First-principles data

| Crystal | Space group | System | Theory | Result | experimental value |
|---|---|---|---|---|---|
| TiPdGe | P-62m | uniaxially strained by +2.4% along [0001], zero transverse strain | HSE12s | N(E) within ~0.2 eV of EF 0.261 states/eV per atom; E_strained − E_unstrained 5.968 meV per atom; uniaxial stress (tension positive) 5.020 GPa | - |
| AgSnSb | P3m1 | - | HSE | N(E) within ~0.2 eV of EF 0.379 states/eV per atom; mean Fermi speed 12.01 10⁵ m/s | - |
| VTiTaSi₃ | Imm2 | - | r²SCAN | N(E) within ~0.2 eV of EF 0.644 states/eV per atom | - |
| SrNiRuGe₂ | I-4m2 | under biaxial strain of -0.8% in the (100) plane | GGA-PBEsol | N(E) within ~0.2 eV of EF 0.389 states/eV per atom; E_strained − E_unstrained 1.197 meV per atom; avg. in-plane stress (+ = tension) -1.238 GPa | - |
| W4IrRh3 | Fmm2 | - | SG4 | N(E) within ~0.2 eV of EF 0.685 states/eV per atom | - |
| NbRuNiSi₃ | R3m | - | LDA | N(E) within ~0.2 eV of EF 0.444 states/eV per atom | - |
| NiPd₅Si₃ | I-4m2 | - | r2SCAN+rVV10 | N(E) within ~0.2 eV of EF 0.472 states/eV per atom | - |
| PtCo₄Pd | P3m1 | - | r²SCAN | N(E) within ~0.2 eV of EF 0.721 states/eV per atom; spin polarization around the Fermi energy -59.85 %; largest on-site spin moment 2.006 μB | - |
| Mg2PdAl | P63/mmc | - | HISS | N(E) within ~0.2 eV of EF 0.243 states/eV per atom; G_VRH 43.89 GPa; Hill Young's modulus EH 111.3 GPa; elastic tensor component C11 149.7 GPa; elastic tensor component C12 80.83 GPa; elastic tensor component C13 40.24 GPa | - |
| CrMoRu6 | P-6m2 | +1% uniaxial strain along [11-20] | GGA-PBEsol | N(E) within ~0.2 eV of EF 1.062 states/eV per atom; E_strained − E_unstrained 1.900 meV per atom; uniaxial stress (tension positive) 4.390 GPa | - |
| LuTe | P-6m2 | - | HSE | N(E) within ~0.2 eV of EF 0.849 states/eV per atom; mean Fermi speed 4.476 10⁵ m/s | - |
| Ru₃AgCu₂ | P3m1 | - | GGA-PBEsol | N(E) within ~0.2 eV of EF 1.048 states/eV per atom | - |
| CoPt3 | Cmmm | - | LDA+SOC | N(E) within ~0.2 eV of EF 1.334 states/eV per atom; largest on-site spin moment 1.865 μB; maximum absolute site-resolved orbital moment m_orb 0.060 μB | CoPt3 (Cu3Au type, Pm-3m): ordered moment = 1.64 μB (for Co, atomically ordered) |
| Ti₈Rh | I4/mmm | at 12 GPa | LDA | N(E) within ~0.2 eV of EF 1.625 states/eV per atom | - |
| θ-TaN | - | under biaxial strain of -2.4% in the (10-10) plane | GGA-PBEsol | N(E) within ~0.2 eV of EF 0.039 states/eV per atom; E_strained − E_unstrained 33.28 meV per atom; avg. in-plane stress (+ = tension) -21.80 GPa | - |
| Zr₄N₃ | Cmmm | - | r²SCAN | N(E) within ~0.2 eV of EF 0.384 states/eV per atom | - |
| Ba₂CoAu | R3m | lattice parameters set to Ba₂IrAu values | GGA-PBEsol | N(E) within ~0.2 eV of EF 1.345 states/eV per atom; spin polarization around the Fermi energy -43.33 %; largest on-site spin moment 1.091 μB | - |
| LaCoPdSb₂ | P4/nmm | - | r²SCAN | N(E) within ~0.2 eV of EF 0.407 states/eV per atom | - |
| Ti₂ZrSe₂Te₄ | P3m1 | under biaxial strain of -1.6% in the (0001) plane | r2SCAN+SOC | N(E) within ~0.2 eV of EF 0.471 states/eV per atom | - |
| VMnPd₆ | P4/mmm | at 10 GPa | LDA | N(E) within ~0.2 eV of EF 0.654 states/eV per atom; spin polarization around the Fermi energy 39.02 %; largest on-site spin moment 3.736 μB | - |
| RhN₂ | Pnnm | uniaxially strained by +1.6% along [010], zero transverse strain | LDA | N(E) within ~0.2 eV of EF 0.534 states/eV per atom | - |
| NbSn₂Se₆ | C2/m | at 2 GPa | rev-vdW-DF2 | N(E) within ~0.2 eV of EF 0.303 states/eV per atom | - |
| NiGaGe₂O₆ | R3 | - | r²SCAN | N(E) within ~0.2 eV of EF 0.212 states/eV per atom; spin polarization around the Fermi energy -12.19 %; largest on-site spin moment 1.639 μB | - |
| In₂SnSTe₂ | P3m1 | - | r²SCAN | N(E) within ~0.2 eV of EF 0.257 states/eV per atom | - |